{"compound": "Cs3RbLi2P2", "space_group": "Pm, monoclinic", "system": "under uniaxial strain of +3% in the [100] direction", "method": "rev-vdW-DF2", "atomic volume [Å^3/atom]": 35.0}
{"compound": "Ta2NbAsSb2", "space_group": "Amm2, orthorhombic", "method": "TM", "atomic volume [Å^3/atom]": 19.4}
{"compound": "β-Sn3N4", "method": "PET-MAD-S 1.6 (machine-learned potential)", "atomic volume [Å^3/atom]": 16.8}
{"compound": "GeSiC2", "space_group": "R3m, rhombohedral", "system": "at p = 10 GPa", "method": "PET-OMat-S (machine-learned potential)", "atomic volume [Å^3/atom]": 11.2}